First-principles data

normal-density amorphous SiO2 generated by bond switching, one CH4 molecule, at one cell's bottleneck, in a ring of 8 Si and 8 O atoms, centred 2.13 Å from the nearest atom of the undisturbed glass, closest contact H to O 2.18 Å
functional: rev-vdW-DF2 on r²SCAN+rVV10 geometries
remark: not checked against measurements; the glass is a bond-switching model
E_TS − E_gas for permeation (TS: highest point of the easiest path through the glass, gas: free-gas reference state): 1.44 eV
diffusion energy barrier ΔE_diff (top of the easiest pathway through the glass, with the lowest-energy site as zero): 1.71 eV